Simulation summary

At the hybrid DFT (HSE06) level, lead strontium telluride (Pb4SrTe5) (R-3m) (+0.8% biaxial strain in the (0001) plane) shows a calculated electronic band gap of 1.47 eV.

At the DFT (r2SCAN) level, Sc2MnPt9 intermetallic (P4/mmm) shows a density of states within about 0.4 eV of the Fermi energy of 0.680 states/eV per atom, a degree of spin polarisation around EF of 8.98 % and a highest spin magnetic moment among all atomic sites of 4.212 μB.

At the DFT (PBEsol) level, CdMg5SSe5 (P3m1) shows a C33 of 73.29 GPa, a C44 of 13.59 GPa, a polycrystalline Poisson's ratio ν (Hill average) of 0.365, a longitudinal sound velocity vl (polycrystalline) of 4.448 km s⁻¹, a transverse elastic wave velocity in the polycrystal of 2.052 km s⁻¹ and an elastic Debye temperature θD of 232.8 K.

At the hybrid DFT (HSE06) level, wolframite InTaO4 (-1% biaxial strain in the (010) plane) shows a calculated minimum direct band gap of 5.541 eV and an optical transition energy (median) of 9.852 eV.